With DD-r2SCAN, we obtain for Sc on Si's site next to interstitial C in 4H-SiC (P63mc) (on the quasi-cubic site of Si, net spin 1 μB at charge 0 and 0 μB at charge -1, in a metastable form at charge -1) (remark: from an extrapolated curve; such barriers missed their lab check, and real ones can be far lower) a classical capture barrier from the configuration-coordinate curves (hole capture at charge -1) of 1.35 eV.

With HSE, we obtain for a complex of a substitutional C dopant and a substitutional P dopant in diamond-cubic Ge (net spin 0 μB at charge +1 and 1 μB at charge 0) (remark: a lower electronic state was found; the pair isn't bound at some charges; the carrier changes its orbital on the way; one vibration describes it poorly; such barriers missed their lab check, and real ones can be far lower) a classical capture barrier from the configuration-coordinate curves (hole capture at charge 0) of 0.14 eV.